Ta₂NbAlCN₃ (space group Pmm2); PBEsol; density of states within about 0.4 eV of the Fermi energy: 0.290 states/eV per atom
SrZn₂Sb₂ (space group P3̄m1), neutral Sr monovacancy, supercell size: 30 atoms; WC; density of states within about 0.4 eV of the Fermi energy: 0.218 states/eV per atom
GeSc₂Se₂Te₂ (space group R3m), Se-site P (3-fold site), 1 out of 8; LDA; density of states within about 0.4 eV of the Fermi energy: 0.156 states/eV per atom
GaAlNAs (space group P3m1), As-site C, C doping level: 25%; PBE; density of states within about 0.4 eV of the Fermi energy: 0.148 states/eV per atom
AuCdSn₂ (space group P3̄m1), Cd-site Mg, 1 out of 9; PBEsol; density of states within about 0.4 eV of the Fermi energy: 0.364 states/eV per atom
Mn₂Co₃Ni₃ (space group P4̄m2), Ni-site Cu (next to 4 Co, 4 Mn and 4 Ni), Cu doping level: 16.7%; PW91; density of states within about 0.4 eV of the Fermi energy: 1.301 states/eV per atom; near-EF spin polarization: 5.47 %; total magnetization of the cell: 20.16 μB; maximum local spin moment: 2.944 μB
NbSiC2 (space group P63mc), neutral O interstitial, 32-atom cell; SCAN; density of states within about 0.4 eV of the Fermi energy: 0.331 states/eV per atom
PdSi (palladium monosilicide) (space group P2₁3), Si-site Ge, 1 out of 16; r²SCAN; density of states within about 0.4 eV of the Fermi energy: 0.348 states/eV per atom
dyscrasite (Ag₃Sb) (space group Pmm2), Ag-site Cd (site 3 of 3), Cd doping level: 16.7%; r²SCAN; density of states within about 0.4 eV of the Fermi energy: 0.319 states/eV per atom
Ni₄Al₃Sn (space group Im3̄m); PBEsol; density of states within about 0.4 eV of the Fermi energy: 0.384 states/eV per atom
HfZrN2 (space group P4/mmm); r2SCAN+rVV10; density of states within about 0.4 eV of the Fermi energy: 0.300 states/eV per atom
WVS₂Se₂ (space group P3m1), neutral antisite Se on the S sublattice (next to 3 V), supercell size: 24 atoms; PBE; density of states within about 0.4 eV of the Fermi energy: 0.260 states/eV per atom; near-EF spin polarization: -21.59 %; total magnetization of the cell: 3.434 μB; maximum local spin moment: 1.041 μB
Mo₃ReS₈ (space group Pmm2), S-site Br (site 1 of 4), Br doping level: 12.5%; r2SCAN+rVV10; density of states within about 0.4 eV of the Fermi energy: 0.445 states/eV per atom
NiAl (nickel monoaluminide) (space group R3̄m), Ni-site Fe, +1.6% equibiaxial strain in (0001) ∥ cubic {111}, replacing 1 in every 16; WC; density of states within about 0.4 eV of the Fermi energy: 0.533 states/eV per atom; near-EF spin polarization: -8.56 %; total magnetization of the cell: 1.856 μB; maximum local spin moment: 1.878 μB
ordered Ta₀.₅Nb₀.₅N (space group P3m1), Ta-site Mo (site 3 of 3), Mo doping level: 16.7%; PBE; density of states within about 0.4 eV of the Fermi energy: 0.251 states/eV per atom
Mn₃Ir₂Al₃ (space group P6̄m2), Al-site Zn (9-fold site), Zn doping level: 16.7%; TPSS; density of states within about 0.4 eV of the Fermi energy: 0.462 states/eV per atom; total magnetization of the cell: 22.37 μB; maximum local spin moment: 3.614 μB
ordered Hf₀.₇₅Zr₀.₂₅N (space group Pm3̄m), Zr-site Sn, 1 out of 4; PBE; density of states within about 0.4 eV of the Fermi energy: 0.315 states/eV per atom
TiAgZn₃P₄ (space group P4̄3m), P-site S, 1 out of 16; r²SCAN (remark: doubtful); density of states within about 0.4 eV of the Fermi energy: 0.306 states/eV per atom
Li₂F (space group P3̄m1); SCAN; density of states within about 0.4 eV of the Fermi energy: 0.120 states/eV per atom
Pt₂AgZn (space group Pmmm), +1% (100) epitaxial strain, {100} in tetragonal indexing; PBEsol; density of states within about 0.4 eV of the Fermi energy: 0.384 states/eV per atom
Na₂RuO₃ (space group C2/m); PBEsol; density of states within about 0.4 eV of the Fermi energy: 0.430 states/eV per atom; near-EF spin polarization: -51.36 %; maximum local spin moment: 1.099 μB
Nb₂CN (space group Pm); optB88-vdW; density of states within about 0.4 eV of the Fermi energy: 0.374 states/eV per atom
Si₂CGe (space group R3m); PBE; density of states within about 0.4 eV of the Fermi energy: 0.105 states/eV per atom
Be₃La₂As₃P (space group Amm2); AM05; density of states within about 0.4 eV of the Fermi energy: 0.214 states/eV per atom